Cu8Sn3 (#12) by DFT-LDA (remark: doubtful: it includes the strain energy of another functional's geometry) -> ΔE_f 0.11 eV atom⁻¹
Mg2Sn2GeO8(100) surface (#12), t_film = 15.0 Å by r²SCAN+rVV10 -> E_vac − E_VBM 6.38 eV
Mn3Co (#139) by DFT (PBEsol) (remark: doubtful) -> computed bandgap 0.00 eV
ZrWS3Se (#6) by r²SCAN+rVV10 -> mean density of states in a window of roughly ±0.4 eV centred on E_F 0.502 states/eV per atom
Pt2CuZn (I4/mmm), neutral Zn-on-Pt antisite, 32-atom cell, from the pure elements by HSE06 hybrid DFT (remark: doubtful: it includes the strain energy of another functional's geometry) -> E_f -0.12 eV
Ge7S3SeTe3 (#1), neutral V(Se) defect, 70 atoms per supercell, pure elements as reference by optB88-vdW (remark: doubtful: it includes the strain energy of another functional's geometry) -> E_f 1.07 eV
MnAu2Ga(110) surface (#225), t_film = 8.9 Å by DFT (PBEsol) -> work function φ 4.76 eV
cesium tribromide (#62) by r²SCAN+rVV10 -> atomic volume 37.9 Å^3/atom
Ba2YPdO6 (#225), Zr(Y) defect, 1 of 4 replaced by DFT (PBEsol) -> mean density of states in a window of roughly ±0.4 eV centred on E_F 0.612 states/eV per atom
ScIn6GaN8 (C2/m), neutral In vacancy (site 1 of 3), 32-atom cell, from the pure elements by HSE06 hybrid DFT (remark: doubtful: it includes the strain energy of another functional's geometry) -> E_f 6.17 eV
CsZnInP2 (#12) by DFT (PBEsol) -> effective mass of electrons 0.36 m_0
Zr2VCN2 (#156), neutral Vac(C) defect, 24 atoms per supercell, pure elements as reference by r2SCAN meta-GGA (remark: doubtful: the cells may be in different spin or electronic states, so their differences needn't come from the stated change) -> E_f 0.89 eV
Sc5Pd4Si6 (#71) by r²SCAN+D3(BJ) -> mean density of states in a window of roughly ±0.4 eV centred on E_F 0.289 states/eV per atom
W2AlInO8 (#8) by DFT-LDA (remark: doubtful: it includes the strain energy of another functional's geometry) -> alloy formation enthalpy from the C2/m parent compounds WAlO4 and WInO4 15.60 meV atom⁻¹
Y4Pd3Ge (Pmm2), neutral Y vacancy (next to 4 Ge and 3 Pd), 32-atom cell by DFT (PBEsol) -> mean density of states in a window of roughly ±0.4 eV centred on E_F 0.675 states/eV per atom
NbPd (#12) by MS1 -> mean density of states in a window of roughly ±0.2 eV centred on E_F 0.725 states/eV per atom, mean Fermi velocity ⟨v_F⟩ 4.196 10⁵ m/s